Calculated properties

At the HSE06 level, Si(Hf)-Si(Hf) in zircon-type hafnium(IV) silicate (charge -1, spin 1/2, about C1 symmetry, nucleus: Si with 4 O at 1.60 to 1.68 Å, part of the defect, 2.89 Å from the atom with the most spin) (remark: this charge is never the stable one; the isotropic part lacks core polarization) shows a weakest principal silicon-29 hyperfine coupling of 3.47 MHz, an intermediate-magnitude principal value of the ²⁹Si hyperfine tensor of 8.83 MHz and a ²⁹Si A-tensor eigenvalue of greatest magnitude of 8.97 MHz.